DFT results

| formula | symmetry | system | theory | remark | result |
|---|---|---|---|---|---|
| Au | Fm-3m | substitutional Ge dopant (Ge_{Au}), 1/27 substitution | r²SCAN | doubtful | substitutional energy 0.45 eV |
| AsBiSe3 | R3m | - | PBE0 | - | calculated max. energy gap near E_F 1.290 eV; calculated E_LUMO − E_HOMO 1.290 eV |
| rock-salt CaO | Fm-3m | Au on the Ca site (Au_{Ca}), 1/16 substitution | r²SCAN | - | a 4.789 Å; average bond length at the dopant site (6 nearest neighbors) 2.463 Å; relative change in volume per atom -0.349 % |
| Ca2TaPt3Si4 | P-4m2 | neutral Si vacancy (site 1 of 3), 40-atom cell | TM | - | average DOS within approximately ±0.4 eV of the Fermi level 0.432 states/eV per atom |
| Ir2MgNb2 | P4/mbm | (100)-oriented surface, 11.5 Å thick | HSEsol | - | average DOS within approximately ±0.2 eV of the Fermi level 0.646 states/eV per atom |
| tetragonal scheelite LuNbO4 | - | - | PBEsol | - | formation energy -3.20 eV per atom |
| Co4Rh | R-3m | (10-11)-oriented surface, 6.6 Å thick | optB88-vdW | doubtful: it includes the strain energy of another functional's geometry | γ_surf 2.76 J/m^2 |
| AlMn | P4/mmm | Ga on the Al site (Ga_{Al}), doped with 25% gallium | HSE06 | - | average DOS within approximately ±0.4 eV of the Fermi level 0.405 states/eV per atom; spin polarization ratio near the Fermi energy -38.21 %; total magnetization of the cell 14.9 Bohr magnetons; maximum spin magnetic moment on a single atom 3.984 Bohr magnetons |
| Au5Pd4 | I4/mmm | - | r2SCAN+D3(BJ)-ATM | - | cell volume per atom 16.2 A^3/atom |
| rock-salt GaTe | - | Se on the Te site (Se_{Te}), 1/16 substitution | HSE06 | - | average DOS within approximately ±0.4 eV of the Fermi level 0.344 states/eV per atom |
| Ca5GaZn4 | P4/mmm | (101)-oriented surface, 10.6 Å thick | LDA | doubtful: it includes the strain energy of another functional's geometry | γ_surf 0.98 J/m^2 |
| Ba3MnO9Ti2 | P-3m1 | - | r2SCAN+rVV10 | - | maximum spin magnetic moment on a single atom 2.612 Bohr magnetons |
| Ge2Mg2S3Te3 | Cm | - | MACE-MPA-0 (machine-learned potential) | doubtful: it relaxed to a cell whose proportions differ from the given one's by over 8% | bulk elastic modulus 25 GPa |
| InLaNi2 | P6_3/mmc | (11-20)-oriented surface, 11.0 Å thick | GAM | - | E_vac − E_F 3.30 eV |
| Cr2MnO8Sr | P-3 | Mo on the Cr site (Mo_{Cr}), 1/6 substitution | r2SCAN+rVV10 | not the ground state | substitutional energy -0.95 eV |
| Mo2SSe2Te | - | Sb on the Te site (Sb_{Te}) in a sheet, doped with 12.5% antimony | LDA | doubtful | ionisation energy 5.29 eV |
| MoFeCo3 | P1 | - | r²SCAN | - | cell volume per atom 12.0 A^3/atom |
| HfS2Se2V | Pm | - | HISS | - | calculated band gap 0.00 eV |
| W2TiSi2C5 | R3m | - | SOGGA11 | - | average DOS within approximately ±0.4 eV of the Fermi level 0.400 states/eV per atom |
| CNbV | Pnma | (010)-oriented surface, 8.9 Å thick | SevenNet-l3i5 (machine-learned potential) | - | γ_surf 3.05 J/m^2 |
| Ta5Sn | - | (010) film, about 14 Å thick ({110} on the underlying cubic axes), with W for the outermost Ta | r²SCAN | - | average DOS within approximately ±0.2 eV of the Fermi level 0.716 states/eV per atom |
| AlCrSe3 | P2_1/m | 2D sheet, number of layers: 1 | revTPSS | - | maximum spin magnetic moment on a single atom 3.020 Bohr magnetons |
| FeMn2Sn3 | Cmmm | Zn on the Sn site (Zn_{Sn}) (site 1 of 2), 1/18 substitution | r²SCAN | - | average DOS within approximately ±0.4 eV of the Fermi level 0.529 states/eV per atom; spin polarization ratio near the Fermi energy -14.61 %; total magnetization of the cell 51.6 Bohr magnetons; maximum spin magnetic moment on a single atom 3.513 Bohr magnetons |
| BaCaZn | P4/nmm | (110)-oriented surface, 5.4 Å thick | r²SCAN | - | γ_surf 0.46 J/m^2 |